First-principles data

Formula  Symmetry  Method  Result
Cr5Rh6Ge  Immm  r2SCAN  calculated E_gap 0.0 eV
CuPtTaO6  P42nm, #102  r2SCAN+U  Cu magnetic moment 0.88 μB; Pt magnetic moment 0.19 μB
K2SbF5  Cmcm  r2SCAN  antimony electric field gradient (Vzz) -31.5 ×10²¹ V/m²; asymmetry parameter of the electric field gradient at Sb 0.08; magnitude of the Sb quadrupole coupling constant 414 MHz; highest NQR transition frequency for Sb 124 MHz
SrPtF6  P-31c  r2SCAN with spin–orbit coupling  spin splitting of the valence band 0.00 meV; k-linear spin-splitting coefficient of the valence band 0.00 eV Å; spin splitting ΔCB 0.00 meV; conduction-band spin-splitting coefficient α 0.00 eV Å